| Compound | Symmetry | Case | Method | Remark | Result |
|---|---|---|---|---|---|
| Zn8S6TeSe | Pm | - | DFT (PBEsol) | - | softest optical mode frequency at q = 0 (negative if unstable) 55.84 1/cm; average high-frequency dielectric constant 6.581; directionally averaged long-wavelength refractive index 2.565 |
| KBe4Sb3 | P4/mmm | - | DFT (PBEsol) | - | softest optical mode frequency at q = 0 (negative if unstable) -91.10 1/cm |
| In4AlP4Sb | R3m | - | DFT (r2SCAN) | - | softest optical mode frequency at q = 0 (negative if unstable) 29.95 1/cm; mean κ_lat (T = 300 K) 11.38 W/(m K); κL (⊥ c, 300 K) 14.03 W/(m K); isotropic average of the lattice thermal conductivity tensor at 300 K in the absence of isotopic disorder 11.42 W/(m K) |
| CsCl-type AuMg | - | under biaxial strain of +0.75% in the (001) plane | DFT (r2SCAN) | - | softest optical mode frequency at q = 0 (negative if unstable) 196.8 1/cm |
| AuAlF6 | R-3 | - | DFT (r2SCAN) | doubtful: a missing or small moment may come from starting with too little spin, or none | softest optical mode frequency at q = 0 (negative if unstable) -309.1 1/cm |
| Pt4GaSi | P4/mmm | - | DFT (PBEsol) | - | softest optical mode frequency at q = 0 (negative if unstable) 94.40 1/cm; phonon contribution to the basal-plane electrical resistivity at 300 K 3.005 uOhm cm; c-axis resistivity due to electron-phonon scattering at 300 K 2.890 uOhm cm; dimensionless electron–phonon coupling λel-ph 0.098; electron mean free path (EMFP) at 300 K 61.05 nm |
| Ga2AlN2P | P3m1 | - | MACE-MPA-0 (machine-learned potential) | - | softest optical mode frequency at q = 0 (negative if unstable) 89.52 1/cm |
| Al3TiRh4 | P4/mmm | - | PET-OMat-S (machine-learned potential) | - | softest optical mode frequency at q = 0 (negative if unstable) 115.1 1/cm |